First-principles data

When randomly distributed substitutional Mo on Ni sites in cubic Ni-Al compound NiAl (space group Pm3̄m) (mean over directions with stationary atoms, defect-to-lattice-site ratio 11.8:100, or 24% of the nickel positions) is calculated with LDA + Kubo-Greenwood on PBEsol geometries, the ρ_res is 120 uOhm cm and the residual resistivity per unit defect concentration is 10 μΩ cm per % of sites.

We ran r2SCAN + Kubo-Greenwood on PBEsol geometries on randomly placed V atoms on Rh sites in Rh (space group Fm-3m) (12.0 per 100 lattice sites, atoms at rest, averaged over directions) and found that its ρ_res is 29.9 uOhm cm and its residual resistivity per unit defect concentration is 2.5 μΩ cm per % of sites.

When disorder due to antisite defects in orthorhombic rhodium silicide RhSi (space group Pnma) (chemical long-range order 0.50 on a scale from 0 for random to 1 for ordered, stationary atoms, mean over directions) is calculated with r2SCAN + Kubo-Greenwood on PBEsol geometries (remark: not checked against measurements; the lattice partly rebuilt itself on relaxing; a cell changed shape, which a film might not allow; not fully relaxed), the ρ_res is 257 uOhm cm.

When randomly distributed substitutional Mo on Ti sites in cubic titanium nitride TiN (space group Fm3̄m) (mean over directions with stationary atoms, defect-to-lattice-site ratio 2.9:100, or 6% of the titanium positions) is calculated with r2SCAN + Kubo-Greenwood on PBEsol geometries, the ρ_res is 20.2 uOhm cm and the residual resistivity per unit defect concentration is 7.0 μΩ cm per % of sites.

We ran PBEsol + Kubo-Greenwood on randomly distributed substitutional Mg on W sites in cubic W (space group Im3̄m) (concentration of 12.0 per 100 host sites, no thermal vibrations, isotropic average) (remark: spin-orbit coupling, which is left out, would probably raise it) and found that its ρ_res is 76.7 uOhm cm and its residual resistivity per unit defect concentration is 6.4 μΩ cm per % of sites.

When randomly distributed substitutional Zr on Cu sites in cubic Cu (space group Fm3̄m) (concentration of 5.8 per 100 host sites, no thermal vibrations, isotropic average) is calculated with PBEsol + Kubo-Greenwood, the ρ_res is 67.1 uOhm cm and the residual resistivity per unit defect concentration is 12 μΩ cm per % of sites.

We ran PBEsol + Kubo-Greenwood on randomly distributed substitutional Zr on Si sites in orthorhombic nickel silicide NiSi (space group Pnma) (mean over directions with stationary atoms, defect-to-lattice-site ratio 3.1:100, or 6% of the silicon positions) (remark: many defects may have changed form on relaxing) and found that its ρ_res is 76.9 uOhm cm and its residual resistivity per unit defect concentration is 25 μΩ cm per % of sites.

When disorder due to antisite defects in cubic Al-La compound Al₂La (space group Fd3̄m) (chemical long-range order 0.76 on a scale from 0 for random to 1 for ordered, stationary atoms, mean over directions) is calculated with r2SCAN + Kubo-Greenwood on PBEsol geometries (remark: not checked against measurements; from only two cells; the lattice partly rebuilt itself on relaxing), the ρ_res is 146 uOhm cm.